First-principles data

(211) Ta<sub>4</sub>Ni<sub>2</sub>N surface (space group Fd-3m), spin-unpolarized by r2SCAN => surface energy 3.0 J/m2
La2Pt4B (space group C2/m), (101) surface by r2SCAN => surface energy 1.0 J/m2
(10-10) Ta<sub>5</sub>Ge<sub>3</sub>B surface (space group P6<sub>3</sub>/mcm) by r2SCAN => surface energy 2.0 J/m2
(110) Ni<sub>5</sub>Pd<sub>2</sub> surface (space group Ibam) by r2SCAN => surface energy 1.7 J/m2
K2WSe4 (space group Pnma), (001) surface by r2SCAN+rVV10 => surface energy 0.2 J/m2
(100) fcc Ni surface by r2SCAN => surface energy 2.6 J/m2; vs experimental value: Ni (Fm-3m): mean surface energy = 1.94 J/m² (at melting point, in vacuum, zero creep)
(10-11) γ-In<sub>2</sub>Se<sub>3</sub> surface by r2SCAN+rVV10 => surface energy 0.5 J/m2
(10-10) TaRu<sub>3</sub> surface (space group P-6m2) by r2SCAN => surface energy 2.5 J/m2
(010) V<sub>6</sub>Si<sub>5</sub> surface (space group Ibam) by r2SCAN => surface energy 2.1 J/m2
SrRhPtSn2 (space group P4/nmm), (001) surface by r2SCAN => surface energy 1.0 J/m2
(110) Pd<sub>3</sub>Ag<sub>5</sub> surface (space group Cmmm) by r2SCAN => surface energy 1.3 J/m2
MgWB (space group Cmcm), (010) surface by r2SCAN => surface energy 0.7 J/m2
(321) Hf<sub>2</sub>Si surface (space group I4/mcm) by LDA => surface energy 2.6 J/m2
(111) NbRh surface (space group P2/m) by r2SCAN => surface energy 2.2 J/m2
(101) Pb<sub>2</sub>GeO<sub>4</sub> surface (space group P4<sub>2</sub>/mbc) by r2SCAN+rVV10 (remark: perhaps lowered by a distortion) => surface energy 0.6 J/m2
(10-11) hcp Ti surface by r2SCAN+rVV10 => surface energy 2.3 J/m2; vs experimental value: Ti (P63/mmc): mean surface energy = 1.7 J/m²
(013) Ti<sub>4</sub>Al surface (space group Imma) by PBEsol => surface energy 2.1 J/m2
CaPd2Au3 (space group P6/mmm), (20-21) surface by r2SCAN => surface energy 1.1 J/m2
(310) RuCuBe<sub>2</sub> surface (space group P4/mmm) by r2SCAN => surface energy 2.9 J/m2
(111) VTe<sub>2</sub>I<sub>2</sub> surface (space group C2/m) by r2SCAN+D4 => surface energy 0.1 J/m2
YAg2 (space group I4/mmm), (001) surface by r2SCAN => surface energy 1.3 J/m2
(10-1) PdP<sub>2</sub> surface (space group C2/c) by r2SCAN => surface energy 1.3 J/m2
(110) Na<sub>4</sub>BaGe<sub>2</sub>Si<sub>10</sub>B<sub>2</sub>O<sub>30</sub> surface (space group P-1) by r2SCAN (remark: may be polar) => surface energy 1.4 J/m2
(110) MgRh<sub>2</sub>Sb surface (space group Fm-3m) by r2SCAN+rVV10 => surface energy 1.0 J/m2
Ni2NbAl (space group Fm-3m), (331) surface, no spin by r2SCAN => surface energy 2.2 J/m2
(110) ScCo<sub>3</sub>C surface (space group Pm-3m) by r2SCAN+rVV10 => surface energy 2.8 J/m2
(11-20) Co<sub>2</sub>GaGe<sub>2</sub> surface (space group P-3m1), spin-unpolarized by r2SCAN => surface energy 1.2 J/m2
(311) CuAl<sub>2</sub>S<sub>4</sub> surface (space group Fd-3m) by r2SCAN => surface energy 0.4 J/m2
(10-10) double hexagonal close-packed La surface by r2SCAN => surface energy 0.8 J/m2
YRu3Si2 (space group P6/mmm), (10-10) surface by PBEsol => surface energy 2.2 J/m2
(101) defect chalcopyrite ZnGa<sub>2</sub>S<sub>4</sub> surface by r2SCAN (remark: may be polar) => surface energy 0.6 J/m2
(311) BaSrNdSbO<sub>6</sub> surface (space group F-43m) by r2SCAN => surface energy 1.3 J/m2